DFT results

[HSE06+D3] γ-H4NI: computed VBM–CBM gap = 4.80 eV